{"formula": "ThSiSe", "sg": "I4/mmm, no. 139", "case": "shear strain of +4.5% between the [110] and [001] directions", "xc": "r2SCAN-L", "density of states N(E) averaged over approximately EF ± 0.2 eV [states/eV per atom]": 0.131, "E_strain [meV/atom]": 8.818, "shearing stress (τ) [GPa]": 2.645}
{"formula": "Sc4Mo2AsTe", "sg": "Cmmm, no. 65", "xc": "PBEsol", "V/N [Å^3/atom]": 20}
{"formula": "Lu2Zr2O7 pyrochlore", "xc": "r2SCAN", "hole effective mass (harmonic mean over directions) [m₀]": 1.244}
{"formula": "Al3P2As", "sg": "Imm2", "xc": "PBEsol", "remark": "doubtful", "CBM effective mass [m₀]": 0.31}
{"formula": "rocksalt PbSe", "sg": "Fm-3m, no. 225", "case": "biaxial ε∥ = +2.4%, (110) plane", "xc": "HSE12", "calculated Eg (direct) [eV]": 0.999, "E_strain [meV/atom]": 9.780, "mean in-plane stress (negative in compression) [GPa]": 2.157, "lab value": "unstrained PbSe (rocksalt, Fm-3m): smallest direct gap = 0.29 eV (300 K)"}
{"formula": "A15 Ta3Pt", "xc": "r2SCAN", "lattice parameter a [Å]": 5.164, "crystallographic density Dx [g cm⁻³]": 17.80, "mean nearest-neighbour (NN) spacing [Å]": 2.658}
{"formula": "Cs2KRbAu2P2", "sg": "Pm, no. 6", "case": "at 8 GPa", "xc": "PBEsol", "V/N [Å^3/atom]": 25}
{"formula": "Sr4CoAu", "sg": "P4/mmm", "xc": "HSE06", "bulk modulus B0 [GPa]": 20}
{"formula": "V4C2SSe", "sg": "P-6m2, no. 187", "xc": "HSE06", "calculated band-gap energy [eV]": 0.0}
{"formula": "Sc3PdAl3Si2", "sg": "P-62m, no. 189", "xc": "rSCAN", "remark": "doubtful: it includes the strain energy of another functional's geometry", "formation energy [eV atom⁻¹]": -0.9}
{"formula": "KRhSe2", "sg": "R-3m", "xc": "PBEsol", "elastic stiffness c13 [GPa]": 35.95, "elastic stiffness c33 [GPa]": 67.37, "elastic stiffness c44 [GPa]": 28.66, "Poisson's ratio from the Hill-averaged bulk and shear moduli": 0.276, "polycrystalline longitudinal sound velocity [km/s]": 4.203, "polycrystalline shear wave velocity [km/s]": 2.339}
{"formula": "Be3ZnSeTe3", "sg": "Pm", "xc": "PET-OMAD-S (machine-learned potential)", "remark": "without LO-TO splitting", "highest optical phonon frequency at Γ [cm-1]": 523}